Simulation summary

[DFT-r2SCAN] an O vacancy with added F near the interface of amorphous ZrO2 on amorphous Al2O3, 0.1 Å into the amorphous Al2O3 from interface 1 (remark: one site in one model; includes a wider rearrangement of the stack; a lower structure may be missing; not checked against measurements): fluorine binding energy (positive when bound, relative to the free atom) for a charge-conserving reaction at q = +2 = 3.32 eV, binding energy of F relative to a free F atom (positive if bound), Fermi level at the VBM of amorphous ZrO2 = 3.42 eV, energy gain on capture of a free F atom (positive if bound), Fermi level at the centre of the a-ZrO2 gap = 5.42 eV
[DFT-r2SCAN] cubic ZnS, complex formed by a Na dopant on a Zn site and a Zn monovacancy (NaZn–VZn), in its lowest form at each charge (remark: the pair may not be bound; not checked against measurements): (-1/-3) level relative to the valence band maximum = 1.31 eV, d(E_T − E_V)/dp, -1/-3 level = 4 meV/GPa, pressure coefficient of E_C − ε(-1/-3) = 54 meV/GPa
[optB88-vdW on rev-vdW-DF2 geometries] clean Rh(111) single-crystal surface, ordered monolayer of the thiol C11H24OS (R-SH → RS* + ½ H2, R = 11-hydroxyundecyl), 5.36 molecules per nm², 1 per cell (remark: this kind of calculation missed its lab check; such changes were mostly too negative; noisy by about 0.05 eV): work function change upon coating = -2.21 eV
[DFT-HSE06] diamond cubic Si in Fd-3m, No. 227, Bi-vacancy complex (BiSi–VSi), charge -1, spin 1, about C3v symmetry, nucleus: Si with 3 Si at 2.34 Å and 1 Bi at 2.71 Å, 4.51 Å from the atom with the most spin, mean of 3 alike (remark: the isotropic part lacks core polarization): isotropic HFCC of ²⁹Si = -14.4 MHz, ²⁹Si anisotropic hyperfine parameter b (with A∥ = a + 2b) = -3.40 MHz
[RPBE//rev-vdW-DF2] SiHF(ads) → SiH(ads) + F(ads) on CoSi2(110) with mixed Co/Si termination: activation energy (E_a) relative to the adsorbed reactant state = 0.69 eV
[HISS] rutile TiO2 in P42/mnm, Cu on Ti's site, net spin 3 μB at charge 0 and 2 μB at charge -1 (remark: the same atoms are lower as another defect; depends on the cell's size; the host itself traps this carrier about as well; this method missed its lab check): (0/-1) level relative to the valence band maximum = 0.93 eV, (0/-1) level's depth below the conduction band minimum = 3.23 eV
[r2SCAN ΔSCF on r2SCAN+rVV10 geometries] bare monoclinic HfO2(001), surface O atom (bonded to O and 2 Hf; level with the adsorbate-free surface's top heavy atom; one of 2 alike) beside reacted F2 (split into 2 × F (on Hf)), coverage 0.95 per nm² (remark: its lab check passed, but had no case like this; the surface is metastable, as it has a lower form; other products may be lower): O 1s XPS shift due to initial-state effects, measured from the substrate's own peak = 1.36 eV
[DFT-r2SCAN] Ir_i in amorphous MgSiO3, charge +1, mean over cells (remark: not checked against measurements; a learned potential made the glass): activation barrier for moving 10 Å from the ground-state site = 2.65 eV
[optB88-vdW//rev-vdW-DF2] Ir(acac)3(ads) → Ir(CH3C(O)CC(CH3)O)(acac)2(ads) + H(ads) on Si-precovered Ir(211) (2.2 Si/nm²), 1.82 nm² cell, acac: acetylacetonate (remark: the same calculation in rev-vdW-DF2 missed its lab check on clean surfaces' barriers; the barrier may be far too high, as the path may not begin at the reactant's lowest pose; the clean surface was searched harder than the layer): change in transition-state energy from the clean surface, with both energies relative to the gas = 0.62 eV
[DFT-PBEsol] carbon at the [1-10] tilt Σ11 (113) symmetric coincidence-site-lattice grain boundary in FCC Au, one solute atom per 0.71 nm² (remark: only its sign in r2SCAN was checked against measurements): Δ(2γ_int) per solute atom in the Rice-Wang model, solute at its most stable site on either fracture surface (negative = embrittling) = -0.50 eV
[harmonic transition-state theory on r2SCAN+rVV10//rev-vdW-DF2] dissociation of surface-bound cyclo[CH2CH2CH2CH2CH2] into cyclo[CH2CH2CH2CH2CH]* and H* on Mo5Si3(110) terminated by Si (remark: the same calculation in rev-vdW-DF2 missed its lab check on barriers): log10 of the forward rate constant in s⁻¹ at 200 °C = 2.2, log10 of the forward rate constant in s⁻¹ at 300 °C = 3.8, log10 of the forward rate constant in s⁻¹ at 400 °C = 4.9, log10(k_rev/s⁻¹) at 300 °C, per site at unit coverages = 1.9, base-10 logarithm of the reactive sticking coefficient at 300 °C = -8.0
[DD-r2SCAN] CuAu-I ordered InGaAs2 in P-4m2, No. 115, As on the Ga site (AsGa), net spin 1 μB at charge +1 and 0 μB at charge 0: configuration coordinate displacement ΔQ for the +1/0 transition = 2.11 amu^½ Å, largest atomic displacement between the +1 and 0 charge states = 0.09 Å
[DFT-HSE06] α-Al2O3, complex formed by a Cl dopant on an O site and an Y dopant on an Al site (ClO–YAl), charge 0, spin 1/2, about C1 symmetry, nucleus: Al with 6 O at 1.83 to 2.02 Å, 2.89 Å from the atom with the most spin (remark: this charge is never the stable one; the isotropic part lacks core polarization): a_iso(²⁷Al) = 19.5 MHz, ²⁷Al anisotropic hyperfine constant b (A∥ = a + 2b) = 0.40 MHz
[DFT-HSE06] Si vacancy near the Si3N4/Si(111) interface, 1.7 Å into the Si from interface 1, at a site bonded to 4 Si (remark: one site in one model; shallow levels aren't counted; the defect moves or rebonds away from this site): q for all E_F within the Si band gap = 0.00 e
[PBEsol on HSE06 geometries] diamond-cubic Ge in Fd-3m, No. 227, complex formed by a S substitutional and a Si substitutional (SGe–SiGe), at the measured lattice, charge +1, spin 1/2, about Cs symmetry, nucleus: S with 1 Si at 2.26 Å and 2 Ge at 2.45 Å, part of the defect, 2.97 Å from the atom with the most spin (remark: the isotropic part lacks core polarization): ³³S Fermi contact hyperfine coupling = 172 MHz, ³³S axial hyperfine coupling constant b (where A∥ = a + 2b) = 4.34 MHz
[DFT-r2SCAN] Sn substituting for Ga near the a-HfO2/a-InGaZnO4 interface, 1.2 Å into the amorphous InGaZnO4 from interface 1 (remark: one site in one model; one charge is only metastable; the glass itself may hold the carrier; includes a wider rearrangement of the stack; the same calculation in HSE06 missed its lab check): thermodynamic charge-state transition energy (0/-1) measured from the valence band top of amorphous InGaZnO4 = 1.56 eV
[DFT-HSE06] cubic Y2O3 in Ia-3, No. 206, Sn dopant on an Y site (SnY), on the Y site with 6 O neighbours at a mean 2.28 Å, net spin 0 μB at charge +1 and 1 μB at charge 0 (remark: one charge is never the lowest (negative U); the host also self-traps holes; such values missed their lab check): photoluminescence linewidth at 0 K for recombination of a valence-band hole with the defect in charge state 0 = 0.69 eV
[HSE06 on r2SCAN geometries] amorphous InGaZnO4 (cooled at 3 K/ps), O atom (bonded to 1 In, 1 Ga and 1 Zn; 3.12 Å from the defect) at an O vacancy (charge +2; the missing O was bonded to 2 Ga and 2 Zn; nearest metals Ga at 2.1 Å, Zn at 2.2 Å, Zn at 2.3 Å, Ga at 2.4 Å and In at 3.4 Å) (remark: such values missed their lab check; a learned potential made the glass): ¹⁷O quadrupolar coupling constant C_Q = 5.09 MHz
[optB88-vdW on rev-vdW-DF2 geometries] pristine (110) surface of rutile SnO2, ordered monolayer of the amine C18H39N (R-NH2 → RNH2*, R = octadecyl), 3.11 molecules per nm², 2 per cell (remark: this kind of calculation missed its lab check; sensitive to the slab's thickness; such changes were mostly too negative): WF shift vs. uncoated substrate (flat-band vacuum-level step) = -2.42 eV
[CCSD(T)//ωB97X-D3(BJ)] reaction SiF4(g) + Si2Cl6(g) → SiCl3SiF3(g) + SiCl3F(g) (remark: not checked against measurements): H(products) − H(reactants) at 298 K = 26.7 kJ/mol
[LAK on r2SCAN geometries] amorphous In-Ga-Zn oxide (In:Ga:Zn = 1:1:2), O atom (bonded to 2 In and 1 Ga; 3.70 Å from the defect) at an O vacancy with one H 2.4 Å away (charge -1; as H on metal; the missing O was bonded to 1 In, 1 Ga and 2 Zn; the metals nearest to the vacant site are Zn at 1.5 Å, Zn at 1.6 Å, In at 2.0 Å, Ga at 3.0 Å and Ga at 3.6 Å) (remark: such values missed their lab check; a learned potential made the glass; it may ionize in a larger cell; metals trap two of the electrons, and in HSE06 such forms are almost never as stable as charge +1; includes a lasting rearrangement of the glass): ¹⁷O quadrupolar coupling constant C_Q = 4.73 MHz
[DFT-r2SCAN] monoclinic Ga2O3, Re dopant on a Ga site (ReGa), on the Ga site with 4 O neighbours at a mean 1.84 Å, net spin 0 μB at charge +4 and 1 μB at charge +3, in a metastable form at charge +3: configuration coordinate displacement ΔQ for the +4/+3 transition = 10.14 amu^½ Å, largest atomic displacement between the +4 and +3 charge states = 0.63 Å
[ωB97M-V/C-PCM//B3LYP-D4 with no outer waters] reaction [MoO3(OH)]⁻(aq) + C6H6O3(aq) ⇌ [MoO3(C6H5O3)(H2O)]⁻(aq), ligand, in any protonation state: maltolate (remark: not checked against measurements, and ωB97M-V/SMD's mean absolute error on binding constants is 9.3 log units): log K at 25 °C = -1.9
[r2SCAN with semicore states] amorphous oxide of In and Zn in the atomic ratio 1:1, O atom (bonded to 2 In and 2 Zn at 1.95 to 2.47 Å), defect-free, quenched sample 5 (remark: such values missed their lab check; a learned potential made the glass): ¹⁷O quadrupolar coupling constant C_Q = 4.54 MHz